First-principles data

r2SCAN meta-GGA run on InP (F-43m) with Al on 3.12% of the In sites (6.1×10²⁰ cm⁻³), periodic array of neutral dopants, at the undoped r2SCAN+rVV10 lattice, no spin-orbit coupling (remark: not checked against measurements) finished: ratio of doped to pristine conduction band velocity where E_F would lie with one electron per dopant, corrected for the array's zone folding = 0.99, conduction-band unfolding weight at the nominal Fermi energy for one electron per impurity = 99 %, Al contribution to the conduction band at the energy reached by filling it with one electron per dopant = 0.8 %, contribution of the replaced host atom to the conduction band before doping, at the Fermi level for one electron per dopant = 1.9 %
HSE06 on r²SCAN geometries run on MgZnO2 (Pmc21) with Si on 12.5% of the Mg sites (2.6×10²¹ cm⁻³), ordered alloy, periodic array of neutral dopants, at the undoped r2SCAN lattice, no spin-orbit coupling (remark: not checked against measurements) finished: folding-corrected band slope dE/dk at the Fermi surface relative to the undoped band's = 0.90, unfolded spectral weight at the Fermi level = 85 %, Si band character at E_F = 1.4 %, projection of the pristine host band onto the atom the dopant replaces, at the Fermi surface = 1.0 %